Simulation summary

## reaction Ni(CH2CHCH2)(Cp)* → Ni(CH2CCH2)(Cp)* + H* on Ni-terminated δ-Ni2Si(100) (axes b < a < c)
rev-vdW-DF2 results
remark: this method puts whole depositions too far uphill
ΔEr (each adsorbed species calculated separately): 0.44 eV

## reaction (Cp)* → cyclo[CCHCHCHCH]* + H* on Al/Ni-terminated NiAl(110) precovered with 12.8 Al per nm², cell cross-section 0.94 nm^2
optB88-vdW//rev-vdW-DF2 results
remark: not checked against measurements; the surface itself rearranges
ΔEr (each adsorbed species calculated separately): 0.48 eV

## reaction SiCl2N(CH3)2* → N(CH3)2* + SiCl2* on Si/Ti-terminated C54-TiSi2(131) (axes a < b < c)
RPBE//rev-vdW-DF2 results
remark: not checked against measurements
ΔEr (each adsorbed species calculated separately): -0.62 eV

## Rh(CH2CHCH2)(CO)2* → Rh(CO)2* + CH2CHCH2* on Si-terminated RhSi(011) (MnP type, lattice parameters b < a < c)
rev-vdW-DF2 results
remark: this method puts whole depositions too far uphill
ΔEr (each adsorbed species calculated separately): -0.45 eV

## Al(CH3)F* → AlF* + CH3* on Al-terminated RuAl(100)
r2SCAN+rVV10//rev-vdW-DF2 results
remark: this method puts whole depositions too far uphill
ΔEr (each adsorbed species calculated separately): 0.78 eV

## Hf(NH2)(a) → Hf(NH)(a) + H(a) on HfN(100)-Hf/N
rev-vdW-DF2 results
remark: this method puts whole depositions too far uphill; the program warned about an electronic state
ΔEr (each adsorbed species calculated separately): -0.49 eV

## Si0.5Ge0.5(100)-(2×1):H (1 H per dimer atom), reaction Ge-H* + Hf(NMe2)4 → Ge-Hf(NMe2)3* + HNMe2 (Hf(NMe2)4 = tetrakis(dimethylamido)hafnium), simulation cell cross-section 1.22 nm²
ωB97M-V//r2SCAN+rVV10 results
remark: not checked against measurements; one random arrangement of the alloy
reaction energy with the products still adsorbed, referenced to the separated reactants: -1.16 eV
ΔE_rxn (separated reactants → separated products): -0.43 eV
annealed-surface reaction energy, separated reactants to separated products: -0.55 eV
ΔE_des (gaseous product): 0.73 eV

## the reaction Ru(hfac)2* → Ru(CF3C(O)CC(CF3)O)(hfac)* + H* on Ru(0001), hfac: hexafluoroacetylacetonate
optB88-vdW//rev-vdW-DF2 results
remark: this method puts whole depositions too far uphill
ΔEr (each adsorbed species calculated separately): 0.20 eV

## the reaction NH3* → NH2* + H* on Ni/Si-terminated NiSi(010) (axes b < a < c)
RPBE//rev-vdW-DF2 results
remark: not checked against measurements
ΔEr (each adsorbed species calculated separately): -0.22 eV

## otherwise clean Si(001)-2×1, reaction Ge2H5* → GeH2* + GeH3* (decomposition of an adsorbed fragment; the group's GeH3 moves to a surface Si atom that is bonded to its site, and its Ge atom bonds to a surface Si atom that is bonded to its site) at neighbouring atoms of two dimers in one row (Si-Ge2H5 and Si-H), 2.36 nm² cell
rev-vdW-DF2//r2SCAN+rVV10 results
remark: not checked against measurements; a state with two lone dangling bonds may have a lower, spin-polarized form
reaction energy, E(products) − E(reactants): -0.09 eV

## Ir(211)-mediated conversion of the SiOC(CH3)(CHC(CH3)(O)) adsorbate to acetylacetonate and Si adspecies, acac: acetylacetonate
r2SCAN+rVV10//rev-vdW-DF2 results
remark: not checked against measurements
ΔEr (each adsorbed species calculated separately): 0.31 eV

## Al(111) with 0.9 Br per nm² on its terrace, etch step *AlBr + *Br → AlBr2(g) (the Al is an adatom, and takes Br from the terrace), 1.10 nm² cell
r2SCAN+rVV10 results
remark: not checked against measurements
energy change of the surface reaction up to the adsorbed products, without desorption: -0.31 eV